DFT results

formula & case & functional & remark & energy released on binding 2 free F atoms at constant charge +1 [eV] \\
\hline
V_O + 2 F near the a-ZrO$_{2}$/a-Al$_{2}$O$_{3}$ interface & a-Al$_{2}$O$_{3}$ side of interface 1, d = 0.1 Å & HISS & one site in one model; the defect moves or rebonds away from this site; includes a wider rearrangement of the stack; its depth differs with its charge; not checked against measurements & 7.71 \\